Simulation summary

r2SCAN run on Co₂Sn₁₃ (P1̄) finished: V/N = 26 A^3/atom
r2SCAN run on Nb₂Fe (Cmmm) finished: density = 8.45 g/cm³, signed distance to the hull of all other phases (positive above) = 100 meV/atom, atomization energy per atom = 5.76 eV/atom, N(EF) = 0.80 per eV per atom
r²SCAN+rVV10 run on PdC (P3) finished: E_f = 0.1 eV/atom
HSE06 run on CuSe (P2₁/c) finished: theoretical smallest direct band-gap energy Eg,dir = 0.25 eV, theoretical band gap with SOC = 0.24 eV
r2SCAN run on Ti₂NbTc(331) slab (Fm3̄m) finished: workfunction = 3.9 eV
r2SCAN run on HfZr3C2 (Cmmm) finished: magnetic moment per atom = 0.0 μB/atom
a photovoltaic cell's simulation (drift-diffusion, with HSE06's gap and AMSET on r²SCAN's bands) run on MgGaAlSnAs₄ (I4̄), light: sun, lifetime: 1, gap: HSE06, bands: semilocal finished: photovoltaic efficiency η in sunlight = 19.2 %, open-circuit voltage (VOC) in sunlight = 0.86 V, short-circuit current per unit incident power under solar illumination = 278 mA/W, FF (solar illumination) = 80 %
r²SCAN+rVV10 run on stannite Cu₂HgSiTe₄(101) slab finished: surface energy σ = 0.5 J m-2
r²SCAN+rVV10 run on Mg5Se3 (R-3m) finished: V/N = 22 A^3/atom
r²SCANh run on CoSO₄ (Pnma) finished: theoretical band-gap energy = 3.8 eV
r²SCAN+rVV10 run on AuTaSe (P3̄) (remark: the magnetic order is undecided) finished: magnetic moment per atom = 0.0 μB/atom
r2SCAN run on MnFe₃B₈ (Pm) (remark: the magnetic order is undecided) finished: magnetic moment per atom = 0.1 μB/atom